Within RPBE ΔSCF on r2SCAN+rVV10 geometries, a C atom (bonded to 3 H and C; one of 3 alike) of intact adsorbed NEt3 on bare Co(0001) (coverage 1.19 per nm²) (remark: its lab check passed, but had no case like this; the hole is probably overscreened in this small cell) is found to have a C 1s BE (vs. EF, one-point calibration to experiment) of 284.75 eV. An O atom (neighbours Ga at 1.86 Å (which has 4 O), Zn at 1.92 Å (4 O), In at 2.14 Å (6 O)) in amorphous multicomponent oxide with In, Ga and Zn cations in a mole ratio of 2:1:1 (quenched structure 6, no defects, broadening of 1 eV, energy axis shifted so the ZnO peak matches experiment) was studied in r2SCAN with a full core hole (remark: not checked against measurements; a learned potential made the glass), where its O K-edge XAS peak cross-section (1st of 3 peaks) equals 0.88 Mb, its peak absorption cross section at the oxygen K edge (2nd peak out of 3) equals 0.93 Mb and its σ_peak (O K-edge XAS, peak 3 of 3) equals 0.94 Mb.